First-principles data

Calculations on the (11-20) surface of AuCoS2 [P63/mmc] (6.6 Å film) with r2SCAN yield a calculated electronic band gap of 0.3 eV.

Calculations on a (100)-cut slab of Y2RhSi2 (slab thickness of about 13 Å, surface indexed in the ordered cell) with r2SCAN yield a work function φ of 3.4 eV.